DFT results

r2SCAN+rVV10 predicts that orthorhombic K$_{2}$GeAs$_{2}$ (#72) (at 300 K) has a median v$_{g}$ of heat-carrying phonons along the direction of lowest κ of 1.3 km s⁻¹ and a median lifetime of the phonons responsible for heat conduction along the hardest heat-flow direction of 7.9 ps.

r2SCAN+rVV10 gives rhombohedral MgAl$_{2}$Se$_{2}$S$_{2}$ (#166) (at 600 K) a median v$_{g}$ of heat-carrying phonons along the direction of lowest κ of 1.7 km s⁻¹ and a median lifetime of the phonons responsible for heat conduction along the hardest heat-flow direction of 33 ps.

r²SCAN predicts that monoclinic lanthanum metaborate (#15) (at 300 K) has a median v$_{g}$ of heat-carrying phonons along the direction of lowest κ of 2.5 km s⁻¹ and a median lifetime of the phonons responsible for heat conduction along the hardest heat-flow direction of 6.3 ps.

r²SCAN predicts that orthorhombic Ba$_{4}$MgSi$_{2}$N$_{6}$ (#70) (at 300 K) has a median group speed of heat-carrying modes in the direction of best heat conduction of 3.2 km s⁻¹ and a median lifetime of phonons carrying heat along the best-conducting direction of 1.0 ps.